Simulation summary

Q: What does r2SCAN give for a (331) slab of fluorite-type PtAl2?
A: The work function Φ is 4.45 eV.

Q: What does r2SCAN give for a (211) slab of Sm2ErGa2 (P4/mbm, no. 127)?
A: The work function Φ is 3.32 eV.

Q: What does r2SCAN give for a (11-28) slab of BaGaGe (P63/mmc, no. 194)?
A: The work function Φ is 3.10 eV.

Q: What does r2SCAN give for a (10-10) slab of Fe3Co4Ge2 (P-3m1, no. 164)?
A: The work function Φ is 4.48 eV.

Q: What does r2SCAN give for a (210) slab of Zr2Zn2In (P4/mbm, no. 127)?
A: The work function Φ is 4.28 eV.

Task: estimate the r2SCAN result for a (100) slab of LaPd6Cu6 (Immm, no. 71).
Answer: work function Φ 4.25 eV

Task: estimate the r2SCAN result for the (331) surface of DyPd2Sn (Fm-3m).
Answer: work function Φ 3.34 eV

Task: estimate the r2SCAN result for the (100) surface of V8Cr (I4/mmm).
Answer: work function Φ 3.85 eV